rhombohedral ordered Cd0.2Zn0.8S0.4Te0.6 in R3m, +1.6% biaxial strain in the (10-10) plane by MACE-MPA-0+D3(BJ) (machine-learned potential) -> volume 26.3 Å³/atom
MgAuPtAl in F-43m, on the lattice of MgRhPtAl by r²SCAN -> phonon-limited resistivity at 300 K 6.0 μΩ cm
Ca2PF in Pmmn, +3% biaxial strain in the (001) plane, other dimensions held by HSE06 -> mean distance to the nearest neighbour 2.653 Å, shortest distance from F to its first shell of neighbours 2.364 Å, longest distance from F to its first shell of neighbours 2.495 Å
trigonal ordered Hf0.5Ti1.5SnC3 in P3m1 by PBEsol (remark: doubtful) -> mean electronic relative permittivity 14.84, mean lattice thermal conductivity at 300 K 40.80 W/(m K), lattice thermal conductivity across the c axis at 300 K 54.70 W/(m K), lattice thermal conductivity along the c axis at 300 K 12.98 W/(m K), mean lattice thermal conductivity at 300 K with a single isotope of each element 47.46 W/(m K), long-wavelength refractive index (mean over directions) 3.853
rhombohedral Ta2GaB in R3m by r²SCAN -> density of states within about 0.2 eV of the Fermi level 0.295 states/eV per atom, mean Fermi velocity 5.422 10⁵ m/s
orthorhombic NbPtSi in Pnma, on the lattice of HfPtSi by LDA -> density of states within about 0.4 eV of the Fermi level 0.594 states/eV per atom
hexagonal TiZnGe in P-6m2 by optPBE-vdW (remark: without LO-TO splitting) -> top optical phonon 228 cm-1
Mg2CdNi3Zn2 in Immm, on the lattice of Mg2CdPd3Zn2 by PBEsol -> density of states within about 0.2 eV of the Fermi level 0.408 states/eV per atom
monoclinic In2AlAs3 in Cm by LDA -> energy of formation -0.08 eV/atom
rhombohedral ordered MgAl0.5Ga1.5O4 in R-3m, +1.5% shear strain between [11-20] and [1-100] by HSE06 -> calculated smallest direct gap 5.376 eV, energy relative to the unstrained cell 0.736 meV/atom, shear stress 1.553 GPa
tetragonal CsCaP in P4/nmm by r²SCAN -> hole mass (harmonic mean over directions) 1.244 m_e
tetragonal VTl2F4 in I4/mmm, +1.6% biaxial strain in the (001) plane by AM05+U -> net moment 0.43 μB/atom